First-principles data

compound & symmetry & system & theory & remark & result \\
\hline
InAl2PAs2 & I-4m2 & at 2 GPa & LDA (VWN) & - & m_h* (harmonic average over directions) 0.200 m₀ \\
orthorhombic ZnSiN2 & Pna2_1 & uniaxial ε_[100] = +1.5%, ε_⊥ = 0 & r2SCAN meta-GGA & - & m_h* (harmonic average over directions) 1.139 m₀; strain energy 2.657 meV/atom; σ_uniaxial (tensile > 0) 5.765 GPa \\
spinel MgGa2O4 & Fd-3m & (001)-plane biaxial strain: +1% & DFT (PBE) & doubtful & m_h* (harmonic average over directions) 1.472 m₀ \\
MoS2 & - & nanosheet, -0.5% uniaxial strain along the shortest lattice vector & non-SCC DFTB+LJ (tight binding) & - & m_h* (harmonic average over directions) 0.704 m₀; strain energy 0.337 meV/atom; uniaxial membrane stress (negative in compression) -0.684 N/m \\